First-principles data

PBEsol run on α-cristobalite SiO2(101) with 4.9 single silanols per nm², band of the bend of OH bonded to Si (the highest in wavenumber of 3 such; one mode per cell) at the reacting site before the step Mg-O-H* + HfCl4 → Mg-O-HfCl3* + HCl (earlier: MgCp2 binds at O-H and loses Cp as CpH, then H2O replaces the grafted group's Cp with OH, releasing CpH), 1.6 nm² cell (remark: not checked against measurements; other bonds also changed, which the equation doesn't show; rough, from few k-points) finished: I_IR per cell (in-plane, x + y) = 48 km/mol